| Compound | Symmetry | Method | Bulk elastic modulus [GPa] |
|---|---|---|---|
| LiC12 | P6/mmm | r2SCAN+D4 | 162 |
| orthorhombic B₂Li₂Se₅ | Cmcm, No. 63 | r2SCAN+rVV10 | 20 |